hybrid DFT (HSE06) predicts that a neutral missing niobium atom (v(Nb)) in MgNbPt2 in P4/mmm (32-atom host supercell) has a D(E) averaged from about 0.4 eV below to about 0.4 eV above EF of 0.373 states/eV per atom.